Calculated properties

* MgCoCrS₄ [Imma]: r2SCAN distance between the nearest cobalt and sulfur atoms 2.30 Å, distance between the nearest chromium and sulfur atoms 2.40 Å, distance between the nearest magnesium and sulfur atoms 2.40 Å
* CoPtCu [P4/nmm]: r2SCAN smallest cobalt–cobalt separation d_min 2.47 Å, smallest copper–copper separation d_min 2.50 Å, distance between the nearest cobalt and platinum atoms 2.62 Å
* MnFeRh₄Ga₂ [P4/mmm]: r2SCAN distance between the nearest iron and rhodium atoms 2.58 Å, distance between the nearest rhodium and gallium atoms 2.58 Å, distance between the nearest manganese and rhodium atoms 2.62 Å
* LaCePd6 [P4/mmm]: r2SCAN distance between the nearest cerium and palladium atoms 2.91 Å, smallest palladium–palladium separation d_min 2.91 Å, distance between the nearest lanthanum and palladium atoms 2.95 Å
* EuMnOSe [Cmc2₁]: r2SCAN distance between the nearest manganese and oxygen atoms 1.96 Å, distance between the nearest europium and oxygen atoms 2.41 Å, distance between the nearest manganese and selenium atoms 2.58 Å
* AgBi₆O₄(AsO₄)₄ [P1̄]: r2SCAN distance between the nearest arsenic and oxygen atoms 1.68 Å, distance between the nearest bismuth and oxygen atoms 2.07 Å, distance between the nearest silver and oxygen atoms 2.18 Å
* Na2OsCdH6 [P-3m1]: r2SCAN distance between the nearest osmium and hydrogen atoms 1.71 Å, distance between the nearest cadmium and hydrogen atoms 2.24 Å, distance between the nearest sodium and hydrogen atoms 2.30 Å
* ScFePH [P4/nmm]: r2SCAN distance between the nearest scandium and hydrogen atoms 2.15 Å, distance between the nearest iron and phosphorus atoms 2.37 Å
* ordered Rb₀.₇₅Li₀.₂₅Si [Pnma]: r2SCAN smallest silicon–silicon separation d_min 2.36 Å, distance between the nearest lithium and silicon atoms 2.59 Å, distance between the nearest rubidium and silicon atoms 3.53 Å
* Ta₄VGe₃ [I4/mcm]: r2SCAN smallest germanium–germanium separation d_min 2.50 Å, smallest vanadium–vanadium separation d_min 2.50 Å, distance between the nearest vanadium and germanium atoms 2.59 Å, distance between the nearest tantalum and germanium atoms 2.67 Å
* C13H8Br2INO [P-1]: r2SCAN+rVV10 distance between the nearest hydrogen and oxygen atoms 1.02 Å, distance between the nearest carbon and hydrogen atoms 1.08 Å, distance between the nearest carbon and nitrogen atoms 1.29 Å, distance between the nearest carbon and oxygen atoms 1.33 Å, smallest carbon–carbon separation d_min 1.38 Å, distance between the nearest carbon and bromine atoms 1.89 Å
* Ag₂NbVS₄ [P6̄m2]: r2SCAN distance between the nearest vanadium and sulfur atoms 2.38 Å, distance between the nearest silver and sulfur atoms 2.39 Å, distance between the nearest niobium and sulfur atoms 2.47 Å